Task: estimate the r2SCAN+SOC result for a rhombohedral HfTaCN(11-20) slab (R-3m, no. 166) (7.9 Å thick film).
Answer: calculated bandgap 0.00 eV